DFT results

| Formula | Symmetry | Case | Theory | Remark | Result |
|---|---|---|---|---|---|
| CN adsorbate on the N/Ti-terminated TiN(100) facet | - | - | r2SCAN+rVV10//rev-vdW-DF2 | the same calculation in rev-vdW-DF2 missed its lab check | formation energy (against CH4(g), NH3(g) and H2(g)) 2.45 eV |
| non-crystalline In-Zn oxide of metal composition In:Zn = 1:3 | - | Zn atom (neighbours O at 2.00, 2.01, 2.05 and 2.08 Å; H at 1.68 Å; nearest metal Zn at 2.80 Å; 1.68 Å from the defect) at interstitial H (charge 0; as H on metal; nearest metals Zn at 1.7 Å, Zn at 2.0 Å, Zn at 2.2 Å, Zn at 2.7 Å and Zn at 2.8 Å) | LAK on r2SCAN geometries | a learned potential made the glass; the structure isn't a minimum in HSE06; this form is never the stable one in HSE06 | net s spin on the atom (in its PAW sphere) -0.001 electrons; net p spin on the atom (in its PAW sphere) 0.013 electrons; net d spin on the atom (in its PAW sphere) 0.067 electrons |
| atomic C adlayer on Si-terminated Mo₃Si(110) | - | A = 1.35 nm² | RPBE//rev-vdW-DF2 | not checked against measurements; lies above a mixture of thinner and denser layers in rev-vdW-DF2 | mean formation energy per adsorbate (3.0 per nm², against CH4(g) and H2(g)) 2.73 eV |
| orthorhombic rhodium silicide | Pnma, No. 62 | free-standing [010] NW (diameter 1.06 nm), 20 atoms per unit cell, composition Rh₁₀Si₁₀, T = 300 K, transport along the wire axis | RPBE on rescaled r2SCAN geometries | not checked against measurements; partly reconstructed from the ideal cut | ballistic conductance (Fermi level shifted by -0.2 eV) 5.61 G₀; ballistic conductance (Fermi level shifted by -0.1 eV) 5.67 G₀; ballistic conductance (Fermi level shifted by +0.1 eV) 5.70 G₀; ballistic conductance (Fermi level shifted by +0.2 eV) 5.47 G₀ |
| adsorbed Ir(CO) on Ir(211) | - | - | rev-vdW-DF2 | - | shortest bond from adsorbate Ir to surface Ir 2.60 Å; Ir-C bond length within the adsorbate 1.86 Å; C-O bond length within the adsorbate 1.16 Å |
| loss of one H atom from adsorbed HCHO to the surface, forming HCO* and H*, on Si-terminated WSi₂(112) in the tetragonal phase | - | - | rev-vdW-DF2 | this method missed its lab check | activation barrier from the adsorbed reactant 1.12 eV; energy of the transition state relative to the gas-phase reactant -0.75 eV |
| the gas-phase dissociation AlCl2(OEt)⁺ → AlCl2⁺ + OEt | - | - | ωB97M-V//ωB97X-D3(BJ) | not checked against measurements; a structure keeps a stray imaginary mode | dissociation energy at 0 K 2.57 eV |
| amorphous InGaZnO₄ generated with a cooling rate of 3 K/ps | - | Zn atom (bonded to 4 O; 2.67 Å from the defect) at an O vacancy holding one H (charge -1; as H on metal; the missing O was bonded to 1 Ga and 2 Zn; nearest metals Ga at 1.8 Å, Zn at 2.0 Å, Zn at 2.7 Å, Ga at 3.0 Å and Ga at 3.3 Å) | r2SCAN | not checked against measurements; a learned potential made the glass; metals trap two of the electrons, and in HSE06 such forms are almost never as stable as charge +1; includes a lasting rearrangement of the glass; without the cell's charged background, about 0.2 eV higher per unit of positive charge; with the core hole its sign may differ | initial-state Zn 1s binding-energy shift (relative to its element's mean in the defect-free film) 0.55 eV; initial-state Zn 1s binding-energy shift (relative to the same atom without the defect) 0.49 eV |
| zinc-blende indium phosphide | - | O-on-P substitution, ground-state structure at each charge state q | r2SCAN | - | relaxation volume (charge +1, Fermi level at the valence band top) -19.6 Å³; relaxation volume (charge +1, Fermi level at the conduction band bottom) -5.9 Å³; slope of the formation energy with tensile biaxial strain in the (001) plane (charge +1, Fermi level at the valence band top) 76 meV/%; slope of the formation energy with tensile strain under uniaxial stress along [110] (charge +1, Fermi level at the valence band top) 38 meV/% |
| SiMe3Cl adsorbed on Si0.5Ge0.5(100)-(2×1), with one Cl on each dimer atom | - | molecularly adsorbed at 0.82 per nm² | r2SCAN+rVV10 | one random arrangement of the alloy | net Bader charge on the adsorbate 0.01 e; vacuum level shift on adsorption -0.12 eV |
| HF adsorbed on Mo(110) precovered with 10.7 F per nm² | - | 1.12 nm² cell | rev-vdW-DF2 | an adsorbed state may be short-lived; the layer has a lower arrangement that the search missed | shortest bond from adsorbate F to surface Mo 2.28 Å; F-H bond length within the adsorbate 1.00 Å |
| cubic cobalt monosilicide | P2₁3, No. 198 | freestanding 1.1 nm (100) film, 20 atomic layers thick, both Co/Si surface layers 0.87 Å above the subsurface Co/Si layer as cut | RPBE on rescaled r2SCAN geometries | functionals differ widely on its moments | density of states at the Fermi level 0.602 states/(eV atom) |